At the r²SCAN level, tetragonal V2Co2GaSb (space group I-42d) shows a hydrostatic pressure coefficient of the energy gap of 1.9 meV/GPa, a calculated derivative of the band gap with respect to ln V of -0.33 eV, a calculated direct band gap deformation potential ∂Eg,dir/∂ln V of -0.33 eV and a bulk modulus −V(∂P/∂V) of 172 GPa.